First-principles data

| Formula | Symmetry | Method | Result |
|---|---|---|---|
| RuNbB3 | Cmcm, #63 | r²SCAN | 4d orbital population per Nb atom (occupied states) 4.1; niobium 4d band centre (filled states only, Fermi level at zero) -4.37 eV; 4d orbital population per Ru atom (occupied states) 7.1; ruthenium 4d band centre (filled states only, Fermi level at zero) -3.45 eV; 2p orbital population per B atom (occupied states) 2.5; boron 2p band centre (filled states only, Fermi level at zero) -5.79 eV |
| PaBa2Rb3Te6 | C2/m, #12 | r2SCAN+rVV10 | 4p orbital population per Rb atom (occupied states) 6.0; barycentre of the filled part of the Rb 4p band referenced to the valence band edge E_v -10.71 eV; 5p orbital population per Ba atom (occupied states) 6.0; barycentre of the filled part of the Ba 5p band referenced to the valence band edge E_v -12.51 eV; 6d orbital population per Pa atom (occupied states) 2.8; 5f orbital population per Pa atom (occupied states) 1.7 |
| Ga2Ti4CO | P-3m1, #164 | r²SCAN | 2p orbital population per C atom (occupied states) 3.3; carbon 2p band centre (filled states only, Fermi level at zero) -3.53 eV; 2p orbital population per O atom (occupied states) 4.9; oxygen 2p band centre (filled states only, Fermi level at zero) -7.92 eV |
| SnZn2Ba2Si | P-6m2, #187 | r²SCAN | 5p orbital population per Sn atom (occupied states) 4.2; tin 5p band centre (filled states only, Fermi level at zero) -1.80 eV; 3p orbital population per Si atom (occupied states) 4.2; silicon 3p band centre (filled states only, Fermi level at zero) -1.80 eV |
| C7H12N2O3 | P-1 | r2SCAN+rVV10 | 2p orbital population per N atom (occupied states) 3.1; barycentre of the filled part of the N 2p band referenced to the valence band edge E_v -6.26 eV |
| In8Ni3Mg4 | P-4m2, #115 | r²SCAN | 3d orbital population per Ni atom (occupied states) 9.0; nickel 3d band centre (filled states only, Fermi level at zero) -1.77 eV; 5s orbital population per In atom (occupied states) 1.4; indium 5s band centre (filled states only, Fermi level at zero) -5.39 eV; 5p orbital population per In atom (occupied states) 2.3; indium 5p band centre (filled states only, Fermi level at zero) -3.25 eV |
| Pu3YNa4S8 | R-3m, #166 | r²SCAN | 4d orbital population per Y atom (occupied states) 1.7; 6d orbital population per Pu atom (occupied states) 2.0; 5f orbital population per Pu atom (occupied states) 5.3; barycentre of the filled part of the Pu 5f band referenced to the valence band edge E_v -0.71 eV; 3p orbital population per S atom (occupied states) 4.8; barycentre of the filled part of the S 3p band referenced to the valence band edge E_v -2.96 eV |
| Pu2(CN2)3 | C2/m | r²SCAN | 2p orbital population per N atom (occupied states) 3.8; barycentre of the filled part of the N 2p band referenced to the valence band edge E_v -5.20 eV |